First-principles data

- W₄FeNiB₄ (C2/m, No. 12), +3% (100) biaxial strain: DFT (r2SCAN) density of states within about 0.2 eV of the Fermi energy 0.389 states/eV per atom
- SnS2 (P63/mmc): PBE+D3(BJ) (remark: doubtful) density of states within about 0.2 eV of the Fermi energy 0.138 states/eV per atom
- NbS2, sheet, -3% biaxial strain in its plane: DFT-PBE density of states within about 0.2 eV of the Fermi energy 0.615 states/eV per atom
- VReSe₄ (P-6m2, No. 187): rev-vdW-DF2 density of states within about 0.2 eV of the Fermi energy 0.886 states/eV per atom, spin polarization near the Fermi level 11.79 %, max. atomic spin moment ms 0.250 μ_B
- nickel disilicide (NiSi₂) (Fm-3m, No. 225): DFT-PBEsol density of states within about 0.2 eV of the Fermi energy 0.297 states/eV per atom, mean Fermi speed 6.582 10⁵ m/s
- B2 RuGa (Pm-3m): DFT (LDA) density of states within about 0.2 eV of the Fermi energy 0.929 states/eV per atom, mean Fermi speed 4.709 10⁵ m/s
- L12 TiPd₃ (Pm-3m, No. 221): DFT-PBE (remark: doubtful) density of states within about 0.2 eV of the Fermi energy 0.333 states/eV per atom
- AsTaTe₄ (Cmmm, No. 65), external pressure of 0.5 GPa: DFT-PBE density of states within about 0.2 eV of the Fermi energy 0.398 states/eV per atom
- Cu2InAl3 (Fmm2): LDA (VWN) density of states within about 0.2 eV of the Fermi energy 0.349 states/eV per atom
- Fe₃ZnN (Pm-3m, No. 221): DFT-PBEsol density of states within about 0.2 eV of the Fermi energy 0.930 states/eV per atom, spin polarization near the Fermi level 3.66 %, max. atomic spin moment ms 1.553 μ_B
- BaCaFeNbO6 (F-43m), on the lattice of SrCaFeNbO6: DFT-PBE (remark: doubtful) density of states within about 0.2 eV of the Fermi energy 0.178 states/eV per atom, spin polarization near the Fermi level 7.53 %, max. atomic spin moment ms 3.712 μ_B
- ordered Co₂Hf₀.₅Zr₀.₅Si₂ (P4/mmm, No. 123), uniaxial strain ∥ [110]: +1.2%: DFT-PBEsol density of states within about 0.2 eV of the Fermi energy 0.547 states/eV per atom, strain energy Es 1.816 meV per atom, σ (uniaxial, tension positive) 3.542 GPa
- cubic perovskite BaNbO3 (Pm-3m): TPSS density of states within about 0.2 eV of the Fermi energy 0.241 states/eV per atom
- Pb₅C₃Ge₂ (P3m1, No. 156): DFT-PBE density of states within about 0.2 eV of the Fermi energy 0.250 states/eV per atom
- ordered Hf₀.₅Zr₀.₅WCr (Imm2, No. 44), [010] axis strained by +1.6%, remaining dimensions unchanged: DFT-PBEsol density of states within about 0.2 eV of the Fermi energy 0.540 states/eV per atom, strain energy Es 4.417 meV per atom, σ (uniaxial, tension positive) 5.521 GPa
- Ta₂MoSi₆ (C222, No. 21): DFT-PBE density of states within about 0.2 eV of the Fermi energy 0.298 states/eV per atom
- CuZn3Sn2 (Pmm2), +1.5% biaxial strain in the (100) plane, other dimensions held: DFT (LDA) density of states within about 0.2 eV of the Fermi energy 0.297 states/eV per atom, direction-averaged in-plane stress σip (positive for tension) 2.650 GPa
- ordered Hf₀.₈Zr₀.₂N (R-3m, No. 166): rev-vdW-DF2 density of states within about 0.2 eV of the Fermi energy 0.299 states/eV per atom
- La₂GeMoN₄ (P-6m2, No. 187): DFT-PBE (remark: doubtful) density of states within about 0.2 eV of the Fermi energy 0.258 states/eV per atom
- TiNbGe₂Si₂ (C2, No. 5), +1.6% (100) biaxial strain: DFT (r2SCAN) density of states within about 0.2 eV of the Fermi energy 0.295 states/eV per atom
- ZrTiN2 (P4/mmm): DFT-PBEsol density of states within about 0.2 eV of the Fermi energy 0.412 states/eV per atom, mean Fermi speed 7.320 10⁵ m/s
- Ir2Ni2SiGe3 (Pm): DFT-PBE density of states within about 0.2 eV of the Fermi energy 0.365 states/eV per atom
- L12 Ni₃Au: DFT (r2SCAN) density of states within about 0.2 eV of the Fermi energy 1.393 states/eV per atom, mean Fermi speed 2.541 10⁵ m/s, spin polarization near the Fermi level -78.73 %, max. atomic spin moment ms 0.771 μ_B
- Cr₆Cu₂CN (Fm-3m, No. 225), +3.6% (111) biaxial strain, out-of-plane dimension fixed: DFT (r2SCAN) density of states within about 0.2 eV of the Fermi energy 1.347 states/eV per atom, strain energy Es 43.86 meV per atom, direction-averaged in-plane stress σip (positive for tension) 16.68 GPa
- ordered Sn₀.₅Ge₀.₅ (I-4m2, No. 119): rev-vdW-DF2 density of states within about 0.2 eV of the Fermi energy 0.429 states/eV per atom, mean Fermi speed 12.29 10⁵ m/s
- rock-salt VN (Fm-3m): DFT (r2SCAN) density of states within about 0.2 eV of the Fermi energy 0.806 states/eV per atom, mean Fermi speed 4.421 10⁵ m/s
- fluorite-type cobalt disilicide, external pressure of 12 GPa: DFT (LDA) density of states within about 0.2 eV of the Fermi energy 0.326 states/eV per atom, mean Fermi speed 7.771 10⁵ m/s
- LiPtIn₂ (Fm-3m, No. 225): DFT (r2SCAN) density of states within about 0.2 eV of the Fermi energy 0.230 states/eV per atom, mean Fermi speed 11.95 10⁵ m/s
- HfTa3N4 (R-3m): DFT-PBE density of states within about 0.2 eV of the Fermi energy 0.360 states/eV per atom
- bcc indium: DFT-PBEsol density of states within about 0.2 eV of the Fermi energy 0.471 states/eV per atom, mean Fermi speed 14.88 10⁵ m/s, second-order elastic constant C11 41.72 GPa, second-order elastic constant C12 44.97 GPa, second-order elastic constant C44 10.71 GPa
- Mn₂Cu₂GeSb (Pmm2, No. 25), -1% (100) biaxial strain: DFT-PBEsol density of states within about 0.2 eV of the Fermi energy 0.619 states/eV per atom, spin polarization near the Fermi level -3.85 %, max. atomic spin moment ms 2.980 μ_B, strain energy Es 1.860 meV per atom, direction-averaged in-plane stress σip (positive for tension) -1.878 GPa
- MgZnCu (Imma, No. 74): DFT (r2SCAN) density of states within about 0.2 eV of the Fermi energy 0.216 states/eV per atom